Calculated properties

At the r2SCAN meta-GGA level, IrPdSn2 (#26) shows an electric field gradient V_zz at Ir of -17.0 ×10²¹ V/m², an asymmetry parameter η of the Ir EFG tensor of 0.34, a magnitude of C_Q(Ir) of 335 MHz and a highest Ir NQR frequency of 170 MHz.
At the r2SCAN meta-GGA level, Y3AuGa3 (C2/m) shows an electric field gradient V_zz at Au of 21.9 ×10²¹ V/m², an asymmetry parameter η of the Au EFG tensor of 0.20, a magnitude of C_Q(Au) of 289 MHz and a highest Au NQR frequency of 146 MHz.
At the r²SCAN+rVV10 level, Au2BiTe (#166) shows an electric field gradient V_zz at Au of 1.83 ×10²¹ V/m², an asymmetry parameter η of the Au EFG tensor of 0.00, a magnitude of C_Q(Au) of 24.3 MHz and a highest Au NQR frequency of 12.1 MHz.
According to r2SCAN meta-GGA, Nb4Au2CN (#164) has an electric field gradient V_zz at Au of -36.4 ×10²¹ V/m², an asymmetry parameter η of the Au EFG tensor of 0.00, a magnitude of C_Q(Au) of 482 MHz, a highest Au NQR frequency of 241 MHz and an electric field gradient V_zz at C of -0.07 ×10²¹ V/m².
According to r2SCAN meta-GGA, TiTaIrPt (#119) has an electric field gradient V_zz at Ta of -2.06 ×10²¹ V/m² and an asymmetry parameter η of the Ta EFG tensor of 0.07.
At the r2SCAN meta-GGA level, HfPt6Al (#123) shows an electric field gradient V_zz at Hf of 0.58 ×10²¹ V/m², a magnitude of C_Q(Hf) of 47.0 MHz and a highest Hf NQR frequency of 10.1 MHz.
According to r2SCAN meta-GGA, SrLaAu2 (#123) has an electric field gradient V_zz at La of 0.46 ×10²¹ V/m².
At the r2SCAN meta-GGA level, CaRhPtSi2 (#119) shows an electric field gradient V_zz at Pt of -1.85 ×10²¹ V/m², an asymmetry parameter η of the Pt EFG tensor of 0.00, an electric field gradient V_zz at Si of -0.57 ×10²¹ V/m² and an asymmetry parameter η of the Si EFG tensor of 0.21.
At the r2SCAN meta-GGA level, Ni6PtCu5 (#71) shows an electric field gradient V_zz at Pt of -4.28 ×10²¹ V/m² and an asymmetry parameter η of the Pt EFG tensor of 0.90.
According to r2SCAN meta-GGA, IrB (P63/mmc) has an electric field gradient V_zz at Ir of -17.0 ×10²¹ V/m², an asymmetry parameter η of the Ir EFG tensor of 0.00, a magnitude of C_Q(Ir) of 336 MHz and a highest Ir NQR frequency of 168 MHz.
At the r²SCAN+rVV10 level, MgHgI3 (#12) shows an electric field gradient V_zz at Hg of -30.5 ×10²¹ V/m² and an asymmetry parameter η of the Hg EFG tensor of 0.61.
At the r2SCAN meta-GGA level, Ho5Au2Bi (#140) shows an electric field gradient V_zz at Au of -18.3 ×10²¹ V/m², an asymmetry parameter η of the Au EFG tensor of 0.62, a magnitude of C_Q(Au) of 242 MHz and a highest Au NQR frequency of 129 MHz.
At the r2SCAN meta-GGA level, MnPdPtGa (#119) shows an electric field gradient V_zz at Pt of -5.81 ×10²¹ V/m² and an asymmetry parameter η of the Pt EFG tensor of 0.52.
According to r²SCAN+rVV10, KHgPaCl6 (P-31c) has an electric field gradient V_zz at Hg of 1.82 ×10²¹ V/m² and an asymmetry parameter η of the Hg EFG tensor of 0.00.
According to r2SCAN meta-GGA, MgIr2Al (#123) has an electric field gradient V_zz at Ir of 0.67 ×10²¹ V/m² and an asymmetry parameter η of the Ir EFG tensor of 0.27.
At the r2SCAN meta-GGA level, HgPdF4 (#14) shows an electric field gradient V_zz at Hg of -21.3 ×10²¹ V/m², an asymmetry parameter η of the Hg EFG tensor of 0.95, a magnitude of C_Q(Hg) of 200 MHz and a highest Hg NQR frequency of 114 MHz.